compound, space group, case, method, result
zirconium mononitride, P63/mmc, -, DFT-PBEsol, N(E) within ~0.4 eV of E_F 0.269 states/eV per atom
2H-lanthanum dibromide, -, "2D slab, number of layers: 2", r²SCAN+D3(BJ), N(E) within ~0.2 eV of E_F 1.452 states/eV per atom